DFT results

At the r2SCAN on HSE06 geometries level, a S_{O}-Al_{Si} pair in α-quartz SiO₂ (charge +2, spin 1/2, about C1 symmetry, nucleus: S with 1 O at 1.58 Å and 1 Si at 2.35 Å, part of the defect and with the most spin) (remark: the isotropic part lacks core polarization) shows an isotropic hyperfine parameter a for ³³S of 72.9 MHz and a uniaxial hyperfine constant (A∥ − a)/2 of sulfur-33 of 78.4 MHz.